DFT results

Ge(100)-(2×1), with one Cl on each dimer atom, recoil ejection of Cl from the surface, kick 25° from the outward normal at a random open azimuth to the Cl atom, which has 1 Cl-Ge bond to the surface and is outermost, 1.28 nm² cell at 0 K, one trajectory after a recoil of 4.607 eV by r²SCAN molecular dynamics -> greatest force pulling the Cl back 2.45 eV/Å, rise of the Cl at the greatest force 0.61 Å, angle of its flight from the normal (as the Cl comes clear) 54 degrees, kinetic energy of its lateral motion (as the Cl comes clear) 0.59 eV, kinetic energy of the slab (as the Cl comes clear) 0.22 eV, largest displacement in the slab (as the Cl comes clear) 0.50 Å
Cl/Mo(110) at a coverage of 4.8 atoms/nm², recoil ejection of Cl from the surface, individual trajectory of chlorine recoiling perpendicularly outward from 0.01 Å below the slab's highest atom, initial kinetic energy 4.749 eV, 3 Cl–Mo bonds to the surface, 0 K, 0.84 nm² cell by r²SCAN molecular dynamics -> greatest force pulling the Cl back 2.07 eV/Å, rise of the Cl at the greatest force 0.78 Å, angle of its flight from the normal (as the Cl comes clear) 5 degrees, kinetic energy of its lateral motion (as the Cl comes clear) 0.01 eV, kinetic energy of the slab (as the Cl comes clear) 0.08 eV, largest displacement in the slab (as the Cl comes clear) 0.13 Å